Q: What does r2SCAN meta-GGA give for MgAuIn (space group F-43m)?
A: The lattice constant a is 6.455 Å.

Q: What does DFT (PBEsol) give for substitutional Cr on the Fe site (CrFe) (site 3 of 6) in Fe$_{6}$PtPdNi$_{2}$ (space group P4mm) (8.33% Cr substitution) (remark: doubtful)?
A: The lattice constant a is 2.645 Å, the lattice constant c is 17.13 Å, the mean distance from the doped site to its 12 nearest neighbours is 2.594 Å and the change in volume per atom is 0.007 %.

Q: What does r2SCAN meta-GGA give for CeFeGe$_{3}$ (space group Fmm2)?
A: The lattice constant a is 6.025 Å, the lattice constant b is 6.027 Å, the lattice constant c is 9.889 Å, the density is 7.654 g/cm³, the mean distance to the nearest neighbour is 2.432 Å and the mean distance from Ce to its 17 nearest neighbours is 3.262 Å.

Q: What does DFT (PBEsol) give for a film with its surfaces parallel to the (010) planes of Cs$_{4}$RuO$_{4}$ (film thickness ~13 Å, plane indexed on the ordered lattice)?
A: The lattice constant a is 6.633 Å, the lattice constant b is 10.29 Å, the mean distance to the nearest neighbour is 2.294 Å and the height between the outermost atoms is 12.20 Å.

Task: estimate the r2SCAN meta-GGA result for ZrMn$_{2}$B$_{2}$ (space group I4/mmm).
Answer: lattice constant a 3.445 Å, lattice constant c 9.232 Å, density 6.749 g/cm³, mean distance to the nearest neighbour 2.154 Å and shortest distance between two atoms 1.881 Å

Task: estimate the r2SCAN meta-GGA result for substitutional Al on the Si site (AlSi) in TaIrSi (space group Pnma) (site fraction 1/8).
Answer: lattice constant a 6.408 Å, lattice constant b 3.798 Å, lattice constant c 7.282 Å, mean distance from the doped site to its 9 nearest neighbours 2.607 Å and change in volume per atom 0.663 %

Q: What does r2SCAN meta-GGA give for Rh$_{2}$NiGa$_{3}$ (space group P4/mmm)?
A: The lattice constant a is 3.006 Å and the lattice constant c is 8.643 Å.

Q: What does r2SCAN meta-GGA give for Au6CuAl2 (space group Fmmm)?
A: The lattice constant a is 4.170 Å, the lattice constant b is 11.17 Å and the lattice constant c is 12.49 Å.

Task: estimate the r2SCAN meta-GGA result for substitutional Y on the Hf site (YHf) in Hf$_{4}$AlP (space group P4/mcc) (site fraction 1/16).
Answer: lattice constant a 6.578 Å, lattice constant c 5.314 Å, mean distance from the doped site to its 5 nearest neighbours 2.888 Å and change in volume per atom 1.746 %

Q: What does r2SCAN meta-GGA give for substitutional Ga on the Au site (GaAu) (next to 4 Ag and 8 Au) in Au$_{5}$Ag$_{4}$ (space group I4/mmm) (site fraction 1/15)?
A: The lattice constant a is 8.677 Å, the lattice constant c is 4.150 Å, the mean distance from the doped site to its 12 nearest neighbours is 2.893 Å and the change in volume per atom is -0.050 %.

Task: estimate the r2SCAN meta-GGA result for Ta$_{4}$AuSiC$_{2}$ (space group P-6m2).
Answer: lattice constant a 3.201 Å and lattice constant c 12.86 Å

Task: estimate the HSE06 hybrid DFT result for Ge substituting for As in K2NaInAs2 (space group C2/c) (1 in 8).
Answer: lattice constant a 9.633 Å, lattice constant b 15.44 Å, lattice constant c 6.796 Å, mean distance from the doped site to its 4 nearest neighbours 2.906 Å and change in volume per atom 0.903 %